First-principles data

Compound	Space group	System	Functional	Remark	Result
alpha-Al$_2$O$_3$	R$\bar{3}$c	S replacing O (S$_{\mathrm{O}}$), 1E20 defects/cm3 of charge +4, S shifted off its lattice site (interstitial-like, adjacent vacancy), phonon scattering by carriers not included	r²SCAN + T-matrix and Boltzmann transport	this method missed its lab check on dopants that give free carriers	average phonon-defect scattering rate at 2 THz due to the mass difference only 0.025 ns⁻¹; average phonon-defect scattering rate at 3 THz due to the mass difference only 0.14 ns⁻¹; average phonon-defect scattering rate at 4 THz due to the mass difference only 0.48 ns⁻¹; average phonon-defect scattering rate at 6 THz due to the mass difference only 3.7 ns⁻¹; average phonon-defect scattering rate at 8 THz due to the mass difference only 14 ns⁻¹; average phonon-defect scattering rate at 12 THz due to the mass difference only 27 ns⁻¹
wurtzite AlN	-	C replacing Al (C$_{\mathrm{Al}}$), charge +2, Cs symmetry, local vibrational mode: the 3rd highest of 3, mostly of atoms other than the defect's C	HSE06 at r²SCAN's lattice	may lie within the host's longitudinal optical band	harmonic vibrational frequency 958 cm^-1
ordered Ga$_{0.125}$Al$_{0.875}$N	Cm	Ag replacing Al (Ag$_{\mathrm{Al}}$), ordered alloy, Wyckoff position 2a, coordinated by 4 N at an average distance of 1.90 Å	hybrid DFT (HSE06)	-	shortest Ag–N bond length, q = +1 2.12 angstrom; silver displacement from the lattice site in the +1 charge state 0.01 angstrom; shortest Ag–N bond length, q = 0 2.12 angstrom; silver displacement from the lattice site in the 0 charge state 0.05 angstrom; shortest Ag–N bond length, q = -1 2.15 angstrom; silver displacement from the lattice site in the -1 charge state 0.02 angstrom
the product complex of the gas-phase ligand exchange GaF3 + GeH4 → GaHF2 + GeH3F	-	singlet	PW6B95-D3(BJ)//ωB97X-D3(BJ)	not checked against measurements	ΔH(298 K) relative to separated reactants -75.2 kJ mol⁻¹
Si(100)-(2×1) surface with all dimers doubly occupied by Cl (one per dimer atom)	-	one impact of a neutral 25 eV Ne atom, vertical incidence, aimed 0.1 Å from the highest Si, line passing 0.75 Å from an Cl at z = +1.9 Å and 0.10 Å from an Si at z = 0 (z up from the top), slab 0 K	r²SCAN molecular dynamics	not checked against measurements; one trajectory, not a mean	number of unrestored bonds in the slab between the remaining atoms, after relaxing 5; number of new bonds in the slab between the atoms that remain, after relaxing 4
amorphous In-Ga oxide (In:Ga = 1:5)	-	O atom (bonded to 2 Ga; to 1 In and 2 Ga without the defect; 3.09 Å from the defect) at an O vacancy holding one H (charge +1; as H on metal; the missing O was bonded to 1 In and 2 Ga; nearest metals Ga at 1.6 Å, In at 2.3 Å, Ga at 2.7 Å, Ga at 2.9 Å and Ga at 3.2 Å)	HSE06 on r²SCAN geometries	such values missed their lab check; a learned potential made the glass; includes a lasting rearrangement of the glass	C_Q(¹⁷O) 5.35 MHz
shorted capacitor of wurtzite Al$_{0.67}$Sc$_{0.33}$N (0001) between a platinum (111) bottom electrode and a palladium (111) top electrode	-	8 cation planes thick, ordered alloy with zigzag chains of the rarer cation, fcc Pt and fcc Pd strained to fit the film, abrupt single-domain model, polarized toward the top interface, at the interface that the polarization points toward	r²SCAN+rVV10	not checked against measurements	N$_{contacts}$/A for Al(film)–Pd(electrode) 14.5 per nm²; shortest contact distance between film Al and electrode Pd atoms 2.50 angstrom; average Al(film)–Pd(electrode) contact distance 2.65 angstrom; N$_{contacts}$/A for Sc(film)–Pd(electrode) 14.5 per nm²; shortest contact distance between film Sc and electrode Pd atoms 2.53 angstrom; average Sc(film)–Pd(electrode) contact distance 3.09 angstrom
amorphous In-Ga-Zn oxide (In:Ga:Zn = 10:1:1)	-	O atom (bonded to 3 In; 3.53 Å from the defect) at an O vacancy with one H 2.7 Å away (charge -1; as H on metal; the missing O was bonded to 3 In; the metals nearest to the vacant site are Ga at 1.6 Å, In at 2.1 Å, In at 2.1 Å, In at 2.2 Å and In at 3.9 Å)	DFT (r2SCAN)	not checked against measurements; a learned potential made the glass; it may ionize in a larger cell; metals trap two of the electrons, and in HSE06 such forms are almost never as stable as charge +1; without the cell's charged background, about 0.2 eV higher per unit of positive charge; with the core hole its sign may differ	O 1s binding energy shift in the initial-state approximation, relative to the O mean in the pristine film -0.66 eV; ΔE$_B$(O 1s, initial state) with respect to the same site in the defect-free cell 0.06 eV
amorphous phase of In-Ga-Zn-O with 2:3:1 cation stoichiometry	-	O atom (bonded to 2 In, 1 Ga and 1 Zn at 1.96 to 2.24 Å), no defects, quench #4	r²SCAN with semicore states	such values missed their lab check; a learned potential made the glass	C_Q(¹⁷O) 3.09 MHz
pristine Ge(001)(2×1)	-	band of the twist of BH2 bonded to two Ge (one mode per cell) at the reacting site after the step BH3(g) → BH2* + H* (at the two atoms of one dimer (bare Ge and bare Ge)), in-plane cell area of 2.6 nm²	r²SCAN+rVV10	not checked against measurements; other bonds also changed, which the equation doesn't show; the product may have lower forms	absolute IR intensity A per cell (E-field perpendicular to the surface) 0.0 km/mol
LaF$_3$(0001) surface	-	ligand transfer F* + MoO2Cl2 → Cl* + MoO2FCl, which hands Cl to a top La atom (originally bonded to 9 F), surface area of 1.33 nm² per cell	HSE06-D3(BJ)//r²SCAN+rVV10	r2SCAN+rVV10 missed its lab check on barriers; a higher saddle may lie on the way; a lower path may exist	activation barrier relative to the adsorbed state 0.20 eV; E$_{TS}$ − E$_{separated}$ reactants -1.25 eV
clean Al(111)	-	band of the symmetric Ru-C stretch of CH bonded to two C and Ru (one mode per cell) at the reacting site after the step RuCp2 → Ru(C5H5)* + C5H5*, in-plane cell area of 1.1 nm²	rev-vdW-DF2	the product may have lower forms	mean internuclear distance r of the bonds taking part in the stretch 2.264 angstrom
4H-SiC	-	Cl replacing C next to Ga replacing Si (Cl$_{\mathrm{C}}$–Ga$_{\mathrm{Si}}$), 4H polytype, charge -1, spin 1/2, on the hexagonal site of C and the hexagonal site of Si, about C1 symmetry, nucleus: C with 4 Si at 1.87 to 1.90 Å, 4.38 Å from the atom with the most spin	PBEsol on HSE06 geometries	-	carbon-13 contact hyperfine coupling 24.6 MHz; anisotropic ¹³C HFC A$_{aniso}$ (A∥ = A$_{iso}$ + 2A_aniso) 1.23 MHz; spin density integrated over the atom's Voronoi cell 0.015 electrons
chlorine-on-oxygen substitutional defect in amorphous indium-gallium-zinc oxide (In:Ga:Zn molar ratio of 2:1:1)	-	charge +1, as a chloride ion, with Cl bonded to Ga at 2.25 Å, Zn at 2.38 Å	DFT (r2SCAN)	a learned potential made the glass	highest harmonic wavenumber of the defect with the host atoms frozen 327 cm^-1; q$_{Bader}$ of that Cl -0.65 e
a shorted capacitor of wurtzite ZnO (0001) between C-ended TaC(111) electrodes	-	8 cation planes thick, rock-salt TaC strained to fit the film, abrupt single-domain model	r²SCAN+rVV10	not checked against measurements; carriers spilled into the film in r2SCAN+rVV10, so barriers and fields reflect a pinned band edge, not the interface	E$_⊥$ in the film (normal to the film plane, negative if opposing P) 10.2 MV/cm
reaction Ir(EtCp)(CO)2* → Ir(cyclo[C(CHCH3)CHCHCHCH])(CO)2* + H* on Ir(111) precovered with 5.6 CO per nm²	-	in-plane cell area 1.61 nm²	optB88-vdW//rev-vdW-DF2	the same calculation in rev-vdW-DF2 missed its lab check on clean surfaces' barriers; any barrier to entering the layer is left out	E$_{TS}$ − E(gas-phase reactant) -1.87 eV
one Pb atom on free-standing single-layer 1T-PtSe$_2$ with one Pt atom removed	-	transition-state structure for through-plane migration across the sheet	r²SCAN+rVV10	-	height above the mid-plane of the sheet -1.53 angstrom; Bader charge of Pb 0.83 e; Hirshfeld-partitioned spin magnetization on Pb 0.00 μ_B; total spin moment of the cell 0.0 μ_B; minimum Pb–Pt distance 2.78 angstrom; ΔE$_{def}$(sheet) 1.77 eV
wurtzite Ga$_{0.67}$Sc$_{0.33}$N(0001) film sandwiched between N-terminated HfN(111) electrodes under short-circuit conditions	-	abrupt single-domain model, film of 8 cation layers, zigzag-chain ordering of the minority cation, NaCl-type HfN coherently strained to the film, at the interface where P points from the film into the electrode	r²SCAN+rVV10	not checked against measurements; an electrode reconstructed	distance between the film's outermost cation plane and the first electrode plane 2.02 angstrom; buckling Δz of the first electrode plane 0.01 angstrom; Bader charge summed over the near half of the electrode, per interface area -3.77 e/nm²; mean Bader charge on the outermost nitrogen atoms of the film -1.69 e; maximum height of the film's N atoms above its outermost cation plane -0.52 angstrom
cubic GaP	-	N replacing P next to a vacancy on the Ga sublattice (N$_{\mathrm{P}}$–V$_{\mathrm{Ga}}$), charge -2, spin 1/2, about C1 symmetry, nucleus: Ga with 4 P at 2.37 to 2.41 Å, 5.58 Å from the atom with the most spin	DD-PBE0 on HSE06 geometries	-	spin density integrated over the atom's Voronoi cell 0.028 electrons
HfO$_2$ (amorphous) between the (111) faces of two platinum electrodes	-	Pt atom (bonded to 9 Pt at 2.77 to 3.06 Å and 2 Hf at 2.88 to 3.15 Å; 2.9 Å from the defect's centre; 0.3 Å outside the electrode's outer plane) at H on O's site (1.9 Å into the amorphous HfO2 from the electrode's outer plane) in a stack	LAK ΔSCF on r²SCAN geometries	atoms' shifts narrowly missed their lab check; one small model of the interface; the stack has a lower, rebuilt form; includes a wider rearrangement of the stack; atoms move off their sites	Pt 4f binding energy shift with respect to the average peak position within the electrode without the defect 0.07 eV
monoclinic ZrO$_2$	-	Sn replacing Zr (Sn$_{\mathrm{Zr}}$), charge -1, spin 1/2, about C1 symmetry, nucleus: O with 3 Zr at 2.12 to 2.21 Å, 2.53 Å from the atom with the most spin	PBEsol on HSE06 geometries	this charge is never the stable one	isotropic ¹⁷O hyperfine constant A$_{iso}$ -23.6 MHz; ¹⁷O anisotropic hfi parameter (A∥ − a)/2 -4.96 MHz; ¹⁷O NQCC 0.65 MHz; spin density integrated over the atom's Voronoi cell 0.043 electrons
wurtzite GaN	-	Ca replacing Ga next to Mg replacing Ga (Ca$_{\mathrm{Ga}}$–Mg$_{\mathrm{Ga}}$), charge 0, spin 1, about C1 symmetry, nucleus: N with 2 Ga at 1.93 Å, 1 Mg at 2.09 Å and 1 Ca at 2.23 Å, with the most spin	hybrid DFT (HSE06)	-	site-projected net spin of p character (PAW sphere) 0.516 electrons
AlP	F$\bar{4}$3m	Cd substituting for Al at the Al core of a 30° Shockley partial, Burgers vector 1/6⟨112⟩, line along ⟨110⟩, glide plane (111), core structure: glide set, with its core atoms paired along the line, one defect per 15.5 Å of line	HSE06 on r²SCAN geometries	the same calculation in r2SCAN missed its lab check in Si; includes the potential of a charged line, which depends on the cell	E$_b$ to the dislocation, attraction positive, E$_F$ − E$_{VBM}$ = 55% of E$_g$, q = +1 at the core and -1 in the bulk 1.25 eV; defect–dislocation interaction energy at defect charge q = +1, with attraction counted as positive 3.48 eV; defect–dislocation interaction energy at defect charge q = -1, with attraction counted as positive 0.17 eV
amorphous phase of In-Ga-Zn-O with 5:1:3 cation stoichiometry	-	metal with a share of the trapped electrons at interstitial H (charge -1; with two electrons trapped on metals)	DFT (r2SCAN)	such values missed their lab check, which had only other elements; a learned potential made the glass; most sites may ionize in a larger cell; some sites aren't minima in HSE06; most sites include a lasting rearrangement of the glass; most sites are probably less stable than at charge +1	mean abs(C_Q) of ¹¹⁵In over 32 sites where the atom is In 233 MHz; minimum magnitude of the ¹¹⁵In quadrupolar coupling constant C_Q over 32 In sites 77 MHz; unsigned quadrupolar coupling C_Q of the ¹¹⁵In nucleus, greatest value among 32 sites where the species is In 422 MHz; 1σ scatter of absolute ¹¹⁵In C_Q values over 32 sites occupied by In 83 MHz; site-averaged magnitude of C_Q for ¹¹⁵In coordinated to 3 O (8 sites) 314 MHz; site-averaged magnitude of C_Q for ¹¹⁵In coordinated to 4 O (17 sites) 209 MHz
amorphous In-Ga oxide (In:Ga = 1:2)	-	In atom (bonded to 5 O; to 6 O without the defect; 3.60 Å from the defect) at interstitial H (charge -1; as H on metal; nearest metals Ga at 1.7 Å, In at 1.9 Å, Ga at 3.1 Å, Ga at 3.2 Å and In at 3.2 Å)	DFT (r2SCAN)	not checked against measurements; a learned potential made the glass; usually not the lowest form at this charge; includes a lasting rearrangement of the glass; without the cell's charged background, about 0.2 eV higher per unit of positive charge; with the core hole its sign may differ	In 1s binding energy shift in the initial-state approximation, relative to the In mean in the pristine film 0.26 eV; ΔE$_B$(In 1s, initial state) with respect to the same site in the defect-free cell -0.01 eV
cubic ZnS	-	diffusion of S-site N via S vacancies, path: the lowest for long-range travel, charge +1	DFT (PBEsol)	not checked against measurements	lowest principal component of the activation elastic dipole tensor, transition state minus the orientation average of the ground state (positive if the crystal expands) -10.1 eV; intermediate principal value of the saddle-point elastic dipole tensor relative to the orientation-averaged ground state (positive = expansive) -3.3 eV; largest principal value of the saddle-point elastic dipole tensor relative to the orientationally averaged ground-state dipole tensor (positive for lattice expansion) 3.6 eV
amorphous In-Ga oxide (In:Ga = 1:1)	-	O atom (bonded to 2 In and 2 Ga; 3.06 Å from the defect) at an O vacancy with one H 3.3 Å away (charge -1; as H on metal; the missing O was bonded to 1 In and 2 Ga; the metals nearest to the vacant site are In at 1.5 Å, Ga at 1.7 Å, Ga at 2.7 Å, Ga at 3.5 Å and In at 3.7 Å)	LAK on r²SCAN geometries	such values missed their lab check; a learned potential made the glass; metals trap two of the electrons, and in HSE06 such forms are almost never as stable as charge +1	C_Q(¹⁷O) -2.54 MHz
the aqueous cleavage of the Si-O bond of Si(CH3)(OH)2-OSiH3 (a cluster model of a low-k organosilicate) by water	-	4 further explicit waters, in pure water, associative path	ωB97M-V/C-PCM//B3LYP-D4	this method missed its lab check	ΔG‡ at 25 °C (maximum rise in G from the reactants or any prior minimum) 107.2 kJ mol⁻¹; decadic logarithm of the Eyring–Polanyi rate per bond in s⁻¹ at 25 °C in neat water -6.0
vacancy-compensated Gd-doped Pca2₁ HfO$_2$, Gd on 6.25% of cation sites and vacancies on 1.56% of O sites	-	-2% biaxially strained (111) film, disorder represented by a single Hf$_{30}$Gd$_2$O$_{63}$ SQS, concerted polarization flip via Pbcm as the oxygens pass between cations from one side of their plane to the other	DFT (PBEsol)	not checked against measurements	switching barrier E$_b$ 148.0 meV per formula unit; E$_{reversed}$ − E$_{initial}$ (dopants fixed in place) 9.1 meV per formula unit; switched charge density along c divided by two (P$_s$) 65.8 μC/cm2
cubic Y$_2$O$_3$	Ia$\bar{3}$	Au hopping between interstitial positions, path: the lowest for long-range travel, charge +1	DFT (r2SCAN)	it may have changed its form; not checked against measurements	lowest migration barrier over all orientations under -2% biaxial strain in the (001) plane 0.618 eV; lowest migration barrier over all orientations under +2% biaxial strain in the (001) plane 0.578 eV
W	Im$\bar{3}$m	randomly distributed Pd_W substitutional defects, N$_{defects}$/N$_{sites}$ = 3.0/100	DFT (PBEsol)	-	g(E$_F$), electronic density of states per atom at the Fermi level 0.51 states/(eV atom)
BN	F$\bar{4}$3m	recoil event initiated on the boron sublattice, one 74 eV recoil event along [0.34 0.92 -1] in a 184-atom cell at 0 K, 4-fold coordinated by N, launched 49° from the vector to a bonded neighbour, initial line of flight passing 0.6 Å from the B atom 2.5 Å ahead	r²SCAN molecular dynamics	-	recoil atom displacement after 22.65 fs 3.60 angstrom; recoil atom displacement after 34.66 fs 3.02 angstrom; recoil atom displacement after 51.6 fs 2.91 angstrom; recoil atom displacement after 75.95 fs 3.12 angstrom; recoil atom displacement after 115.38 fs 3.03 angstrom; recoil atom displacement after 171.25 fs 2.83 angstrom